Simulation summary

compound	theory	r(C···Cl) of the scissile bond in the transition structure [Å]	ν_imag of the transition state (magnitude, slab frozen) [1/cm]	net Bader charge on the adsorbate in the activated complex [e]	ZPE correction to the forward barrier [eV]
CH3Cl* → CH3* + Cl* step on the Si-terminated PtSi(011) slab (axes b < a < c)	rev-vdW-DF2	2.40	275	-0.41	-0.09
surface reaction CH3Cl_ads → CH3_ads + Cl_ads on NiSi(010) terminated by both Ni and Si atoms (axis convention b < a < c)	rev-vdW-DF2	2.40	269	-0.47	-0.12
reaction CH3Cl(a) → CH3(a) + Cl(a) on δ-Ni2Si(100), Ni termination, b < a < c axis convention	rev-vdW-DF2	2.33	425	-0.24	-0.09
surface decomposition of CH3Cl* to CH3* + Cl* on the Si termination of NbSi2(10-12)	rev-vdW-DF2	2.39	307	-0.45	-0.11
CH3Cl* → CH3* + Cl* step on the Si-terminated IrSi(011) slab (axes b < a < c)	rev-vdW-DF2	2.36	359	-0.34	-0.08